Computed values

hybrid DFT (HSE06) predicts that a Ga vacancy near the interface of SiO2 on the polar faces of Al0.25Ga0.75N (5.8 Å into the Al0.25Ga0.75N from interface 1, the metal face, (0001), of Al0.25Ga0.75N against SiO2, at a site bonded to 4 N) (remark: one site in one model; the defect moves or rebonds away from this site; this method missed its lab check) has a Fermi-contact term A_iso for N-14, atom of highest spin density, q = +2 of 69.5 MHz.
hybrid DFT (HSE06) predicts that an O vacancy with added N near the interface of amorphous HfO2 on amorphous InGa3Zn2O8 (1.4 Å into the amorphous InGa3Zn2O8 from interface 1) (remark: one site in one model; this method missed its lab check) has a Fermi-contact term A_iso for N-14, atom of highest spin density, q = +2 of 31.8 MHz.
HSE06+D3(BJ) predicts that the oxygen vacancy with an added nitrogen atom near the interface of amorphous HfO2 deposited on monolayer WS2 (1.1 Å from interface 1 on the amorphous HfO2 side) (remark: one site in one model; the defect moves or rebonds away from this site; this method missed its lab check) has a Fermi-contact term A_iso for N-14, atom of highest spin density, q = +2 of 24.6 MHz.
hybrid DFT (HSE06) gives gallium vacancy near the heterointerface of pseudomorphic Al0.5Ga0.5N grown on GaN(0001) (GaN side of interface 1, the Ga-face (0001) of GaN facing Al0.5Ga0.5N, 6.2 Å in, 4 N neighbours) (remark: one site in one model; the defect moves or rebonds away from this site; this method missed its lab check) a Fermi-contact term A_iso for N-14, atom of highest spin density, q = +2 of 66.4 MHz.
hybrid DFT (HSE06) predicts that N_O + F near the interface of amorphous SiO2 on amorphous InGaZnO4 (1.3 Å from interface 1 on the amorphous InGaZnO4 side) (remark: one site in one model; its depth differs with its charge; this method missed its lab check) has a Fermi-contact term A_iso for N-14, atom of highest spin density, q = +1 of 27.4 MHz.
hybrid DFT (HSE06) predicts that a near-interface V_Ga for Si3N4 on polar-face Al0.25Ga0.75N (site 0.7 Å inside Al0.25Ga0.75N from interface 1, where the metal face (0001) of Al0.25Ga0.75N meets Si3N4, with 4 N nearest neighbours) (remark: one site in one model; this method missed its lab check) has a Fermi-contact term A_iso for N-14, atom of highest spin density, q = -1 of 20.0 MHz.
hybrid DFT (HSE06) gives an O vacancy with added N near the interface of GeO2 on Ge(001) (0.4 Å into the amorphous GeO2 from interface 1) (remark: one site in one model; this method missed its lab check) a Fermi-contact term A_iso for N-14, atom of highest spin density, q = 0 of 19.8 MHz.
hybrid DFT (HSE06) predicts that a Ga vacancy with added 2 H near the interface of Al2O3 on GaN(0001) (0.8 Å into the GaN from interface 1, the Ga face, (0001), of GaN against Al2O3) (remark: one site in one model; this method missed its lab check) has a Fermi-contact term A_iso for N-14, atom of highest spin density, q = +2 of 23.8 MHz.
hybrid DFT (HSE06) gives the oxygen-vacancy–nitrogen complex near the interface of m-HfO2(001) grown on a-SiO2 (within monoclinic HfO2, 0.5 Å away from interface no. 2) (remark: one site in one model; this method missed its lab check) a Fermi-contact term A_iso for N-14, atom of highest spin density, q = 0 of 23.7 MHz.